First-principles data

## O vacancy with 2 of its neighboring O swapped for 2 N, near the a-HfO2/a-SiO2 interface, d_int = 1.2 Å (in a-HfO2, from interface #1)
HISS results
remark: one site in one model; a metastable level in HSE06; involves a charge at which two N have bonded as N2 or its anion; the defect moves or rebonds away from this site; a nearby site is lower; a lower state of another sort isn't counted; includes a wider rearrangement of the stack; an unsure charge correction; the same calculation in HSE06 missed its lab check
+5/+4 trap level above the valence band edge of amorphous HfO2: 3.06 eV